Simulation summary

compound, case, theory, remark, "EB(Cu 2p3/2) (EF = 0, calibrated to one experimental line) [eV]", XPS chemical shift of Cu 2p3/2 from the substrate component [eV]
bare Cu(111), "surface Cu atom (bonded to 9 Cu, and to Al of the adsorbate; 0.1 Å below the adsorbate-free surface's top heavy atom) beside intact adsorbed AlMeCl2, coverage 1.14 per nm²", RPBE ΔSCF on r2SCAN+rVV10 geometries, "its lab check passed, but had no case like this", 932.95, 0.14